{"formula": "CaSeS", "sg": "Cc", "xc": "MACE-MPA-0 (machine-learned potential)", "shear modulus (Hill average) [GPa]": 11.51, "Young's modulus (Hill average) [GPa]": 30.09}
{"formula": "ScY2AlO6", "sg": "R3", "xc": "DFT-PBE", "volume [Å³ per atom]": 12.4}